When Ag2S3 (Fdd2, no. 43) is calculated with G0W0@r2SCAN (with r2SCAN's spin-orbit coupling added), the theoretical lowest direct G₀W₀ quasiparticle gap including SOC is 2.08 eV and the theoretical direct QP gap minus fundamental QP gap (G_0W_0, SOC included) is 0.04 eV.
We ran G0W0@r2SCAN (with r2SCAN's spin-orbit coupling added) on hexagonal GaS and found that its theoretical lowest direct G₀W₀ quasiparticle gap including SOC is 3.08 eV and its theoretical direct QP gap minus fundamental QP gap (G_0W_0, SOC included) is 0.24 eV.
When Cd5SSe4 (Cmc21, no. 36) is calculated with G0W0@r2SCAN (with r2SCAN's spin-orbit coupling added), the theoretical lowest direct G₀W₀ quasiparticle gap including SOC is 1.81 eV and the theoretical direct QP gap minus fundamental QP gap (G_0W_0, SOC included) is 0.00 eV.
We ran G0W0@r2SCAN (with r2SCAN's spin-orbit coupling added) on CdTe3Zn2 (Cc, no. 9) and found that its theoretical lowest direct G₀W₀ quasiparticle gap including SOC is 2.00 eV and its theoretical direct QP gap minus fundamental QP gap (G_0W_0, SOC included) is 0.00 eV.
We ran G0W0@r2SCAN (with r2SCAN's spin-orbit coupling added) on Ca6Ge2O (P21/c, no. 14) and found that its theoretical lowest direct G₀W₀ quasiparticle gap including SOC is 1.34 eV and its theoretical direct QP gap minus fundamental QP gap (G_0W_0, SOC included) is 0.28 eV.
When GaK2NaP2 (Ibam, no. 72) is calculated with G0W0@r2SCAN (with r2SCAN's spin-orbit coupling added), the theoretical lowest direct G₀W₀ quasiparticle gap including SOC is 2.47 eV and the theoretical direct QP gap minus fundamental QP gap (G_0W_0, SOC included) is 0.00 eV.
We ran G0W0@r2SCAN (with r2SCAN's spin-orbit coupling added) on Br5NORb2Ru (Pnma, no. 62) and found that its theoretical lowest direct G₀W₀ quasiparticle gap including SOC is 3.61 eV and its theoretical direct QP gap minus fundamental QP gap (G_0W_0, SOC included) is 0.00 eV.
We ran G0W0@r2SCAN (with r2SCAN's spin-orbit coupling added) on AsCdPSn (Cc, no. 9) and found that its theoretical lowest direct G₀W₀ quasiparticle gap including SOC is 0.61 eV and its theoretical direct QP gap minus fundamental QP gap (G_0W_0, SOC included) is 0.00 eV.
We ran G0W0@r2SCAN (with r2SCAN's spin-orbit coupling added) on MgS4Zn3 (P-43m, no. 215) and found that its theoretical lowest direct G₀W₀ quasiparticle gap including SOC is 4.01 eV and its theoretical direct QP gap minus fundamental QP gap (G_0W_0, SOC included) is 0.00 eV.
When Ca3AsP2 (P-62m) is calculated with G0W0@r2SCAN (with r2SCAN's spin-orbit coupling added), the theoretical lowest direct G₀W₀ quasiparticle gap including SOC is 2.00 eV and the theoretical direct QP gap minus fundamental QP gap (G_0W_0, SOC included) is 0.77 eV.
When S3Sn4Te (Pm, no. 6) is calculated with G0W0@r2SCAN (with r2SCAN's spin-orbit coupling added), the theoretical lowest direct G₀W₀ quasiparticle gap including SOC is 1.19 eV and the theoretical direct QP gap minus fundamental QP gap (G_0W_0, SOC included) is 0.30 eV.
When Aurivillius-phase Bi2CaO9Ta2 (Cmc21, no. 36) is calculated with G0W0@r2SCAN (with r2SCAN's spin-orbit coupling added), the theoretical lowest direct G₀W₀ quasiparticle gap including SOC is 4.63 eV and the theoretical direct QP gap minus fundamental QP gap (G_0W_0, SOC included) is 0.03 eV.
When As7Ge4InRb2 (Cm, no. 8) is calculated with G0W0@r2SCAN (with r2SCAN's spin-orbit coupling added), the theoretical lowest direct G₀W₀ quasiparticle gap including SOC is 1.15 eV and the theoretical direct QP gap minus fundamental QP gap (G_0W_0, SOC included) is 0.05 eV.
We ran G0W0@r2SCAN (with r2SCAN's spin-orbit coupling added) on BiBr4Li (P2/c, no. 13) and found that its theoretical lowest direct G₀W₀ quasiparticle gap including SOC is 3.56 eV and its theoretical direct QP gap minus fundamental QP gap (G_0W_0, SOC included) is 0.18 eV.
When SrGe2 (Pnma) is calculated with G0W0@r2SCAN (with r2SCAN's spin-orbit coupling added), the theoretical lowest direct G₀W₀ quasiparticle gap including SOC is 1.18 eV and the theoretical direct QP gap minus fundamental QP gap (G_0W_0, SOC included) is 0.24 eV.
We ran G0W0@r2SCAN (with r2SCAN's spin-orbit coupling added) on Al2Mg2S2Se3 (P-3m1, no. 164) and found that its theoretical lowest direct G₀W₀ quasiparticle gap including SOC is 2.95 eV and its theoretical direct QP gap minus fundamental QP gap (G_0W_0, SOC included) is 0.00 eV.
When SSc2Se2 (Fddd, no. 70) is calculated with G0W0@r2SCAN (with r2SCAN's spin-orbit coupling added), the theoretical lowest direct G₀W₀ quasiparticle gap including SOC is 1.95 eV and the theoretical direct QP gap minus fundamental QP gap (G_0W_0, SOC included) is 0.03 eV.
When GaAlSb2 (R3m) is calculated with G0W0@r2SCAN (with r2SCAN's spin-orbit coupling added), the theoretical lowest direct G₀W₀ quasiparticle gap including SOC is 0.88 eV and the theoretical direct QP gap minus fundamental QP gap (G_0W_0, SOC included) is 0.00 eV.
We ran G0W0@r2SCAN (with r2SCAN's spin-orbit coupling added) on In2Ga4O9 (C2/m) and found that its theoretical lowest direct G₀W₀ quasiparticle gap including SOC is 4.24 eV and its theoretical direct QP gap minus fundamental QP gap (G_0W_0, SOC included) is 0.03 eV.
We ran G0W0@r2SCAN (with r2SCAN's spin-orbit coupling added) on K2Sn2S3 (I213) and found that its theoretical lowest direct G₀W₀ quasiparticle gap including SOC is 1.90 eV and its theoretical direct QP gap minus fundamental QP gap (G_0W_0, SOC included) is 0.00 eV.
We ran G0W0@r2SCAN (with r2SCAN's spin-orbit coupling added) on Ag2CdSe2SiTe2 (C2, no. 5) and found that its theoretical lowest direct G₀W₀ quasiparticle gap including SOC is 1.29 eV and its theoretical direct QP gap minus fundamental QP gap (G_0W_0, SOC included) is 0.00 eV.
We ran G0W0@r2SCAN (with r2SCAN's spin-orbit coupling added) on Ga2S2Se (I41md, no. 109) and found that its theoretical lowest direct G₀W₀ quasiparticle gap including SOC is 3.98 eV and its theoretical direct QP gap minus fundamental QP gap (G_0W_0, SOC included) is 0.00 eV.